DFT results

[SevenNet-0 (machine-learned potential)] wurtzite-stannite SnZnAg₂S₄: shear modulus (VRH average) = 13.60 GPa, Young's modulus (Voigt–Reuss–Hill average) = 37.41 GPa, Poisson's ratio (Hill) = 0.376, longitudinal wave speed cL in a polycrystal = 3.846 km s⁻¹, transverse wave speed cT in a polycrystalline solid = 1.717 km s⁻¹, elastic-constant Debye temperature TD = 200.6 K
[PET-MAD-S 1.6 (machine-learned potential)] MoZrN₂ [C2/m]: shear modulus (VRH average) = 143.5 GPa, Young's modulus (Voigt–Reuss–Hill average) = 360.7 GPa